Simulation summary

HSE06 run on m-phase HfO₂ (P21/c), V dopant at 12.5% of cation sites, compensating cation vacancies at 3.12% of cation sites, cell and ions relaxed to zero stress, single Hf₂₇V₄O₆₄ SQS cell (remark: not checked against measurements) finished: shortest edge of the pseudocubic cell = 5.087 Å, middle edge of the pseudocubic cell = 5.115 Å, longest edge of the pseudocubic cell = 5.341 Å
PBEsol on HSE06 geometries run on α-quartz SiO2 (space group P3221), vacancy of O, charge +1, spin 1/2, about C1 symmetry, nucleus: O with 2 Si at 1.61 to 1.62 Å, 1.62 Å from the atom with the most spin, the 3rd highest in isotropic coupling's size of 3 such (remark: this charge is never the stable one) finished: isotropic ¹⁷O hyperfine coupling a = -53.2 MHz, axial ¹⁷O hyperfine coupling b (A∥ = a + 2b) = -12.5 MHz, quadrupole coupling eQVzz/h of ¹⁷O = -4.90 MHz, net spin on the atom (in its Voronoi cell) = 0.079 electrons
harmonic transition-state theory on optB88-vdW//rev-vdW-DF2 run on surface reaction Rh(CH₂CHCHCH₂)_ads → Rh(CH₂CHCCH₂)_ads + H_ads on single-crystal Rh(111) (remark: the same calculation in rev-vdW-DF2 missed its lab check on barriers) finished: log10 of the forward rate constant in s⁻¹ (200 °C) = 6.7, log10 of the forward rate constant in s⁻¹ (300 °C) = 7.7, log10 of the forward rate constant in s⁻¹ (400 °C) = 8.5, log10 of the backward rate constant in s⁻¹ (300 °C, per site at unit coverages) = 6.7
vdW-DF2 run on HCl adsorbate on the clean (111) surface of nickel, molecular adsorption, coverage 1.20 nm⁻² (remark: the same calculation in r2SCAN+rVV10 missed its lab check; at best metastable, as a reacted form is lower in r2SCAN+rVV10) finished: adsorption energy (negative if bound) = -0.18 eV
LAK ΔSCF on r2SCAN geometries run on non-crystalline In-Ga oxide of metal composition In:Ga = 1:1, In atom (with a share of the trapped electrons; neighbours O at 2.08, 2.14 and 2.16 Å; nearest metal In at 2.73 Å; 2.53 Å from the defect) at interstitial H (charge -1; as a hydroxyl; nearest metals Ga at 2.3 Å, In at 2.5 Å, In at 2.8 Å, In at 3.1 Å and In at 3.4 Å) (remark: not checked against measurements; a learned potential made the glass; metals trap two of the electrons, and in HSE06 such forms are almost never as stable as charge +1; includes a lasting rearrangement of the glass; without the cell's charged background, about 0.2 eV higher per unit of positive charge) finished: core-level In 3d binding-energy shift (relative to its element's mean in the defect-free film) = -0.83 eV
PBEsol ΔSCF on r2SCAN+rVV10 geometries run on zinc-blende ZnS(110), with one H2S for each top Zn, a third of them split into SH and H, surface Zn atom (bonded to 4 S; 2.0 Å below the surface's top heavy atom; one of 6 alike) (remark: its lab check passed, but had no case like this; the surface is metastable, as it has a lower form) finished: core-level Zn 2p3/2 binding-energy shift (relative to the substrate's own line) = 0.11 eV
rev-vdW-DF2//r2SCAN+rVV10 run on TiN (100), bare, reaction [C2H6N]* + Ru(tmm)(CO)3 → [C2H6N]Ru(tmm)(CO)2* + CO (Ru(tmm)(CO)3 = tricarbonyl(trimethylenemethane)ruthenium) at a full inhibitor layer of bis(dimethylamino)dimethylsilane (bound by SiMe2(NMe2)2 → SiC4H12N* + C2H6N*; 1.1 per nm²), cell footprint 1.78 nm² (remark: not checked against measurements; its electronic state is in doubt; other bonds change too) finished: reaction energy (from the separated reactants to the adsorbed products) = 0.83 eV, reaction energy (from the separated reactants to the separated products) = 1.73 eV
r2SCAN+SOC run on Y2Ni2Ga (space group Immm), r2SCAN structure, axes a < b < c finished: ballistic conductance per area (across the (111) plane) = 0.548 ×10¹⁵ S/m²
PBE0-D3(BJ)//ωB97X-D3(BJ) run on the gas-phase dissociative electron attachment e⁻ + ZnEt(SH) → Zn(SH) + C2H5⁻ (remark: not checked against measurements) finished: thermochemical threshold energy at 0 K = 3.13 eV
r2SCAN run on Y6Pt13Al4 (space group Im-3m), r2SCAN structure finished: ballistic conductance per area (across the (001) plane) = 0.257 ×10¹⁵ S/m², ballistic conductance per area (across the (110) plane) = 0.255 ×10¹⁵ S/m², ballistic conductance per area (across the (111) plane) = 0.257 ×10¹⁵ S/m²
scalar-relativistic r2SCAN run on scandium–tantalum neutral-atom pair in isolation, lowest-lying electronic state obtained finished: highest occupied orbital energy (0.7 Å apart) = -5.99 eV, highest occupied orbital energy (0.8 Å apart) = -5.36 eV, highest occupied orbital energy (0.9 Å apart) = -5.08 eV, highest occupied orbital energy (1 Å apart) = -4.91 eV, highest occupied orbital energy (1.1 Å apart) = -3.86 eV, highest occupied orbital energy (1.2 Å apart) = -3.55 eV
HSE06-D3(BJ)//r2SCAN+rVV10 run on fluorinated In₂O₃(111) surface of the bixbyite phase at a F coverage of 3.4 nm⁻², reaction In(OCH3)* + 2 F* → In vacancy + InF2(OCH3)(g) at a top In atom (originally bonded to 3 O and 3 F), simulation cell with a 1.78 nm² cross-section parallel to the surface (remark: not checked against measurements) finished: desorption energy of the etch product = 6.46 eV